Q: What does rev-vdW-DF2 give for SbGaSe2Te (#160)?
A: The computed electronic band gap is 0.25 eV.